Computed values

monoclinic HfO2 in P21/c, #14, strontium dopant on a hafnium site
functional: r2SCAN with HSE06 band edges + a polaron self-interaction correction
remark: the host's gap may be too narrow; the carriers probably lie mostly on the host's atoms
charge-state transition level (-/2-) referenced to the VBM: 1.39 eV
charge-state transition level (-/2-) under the CBM: 4.29 eV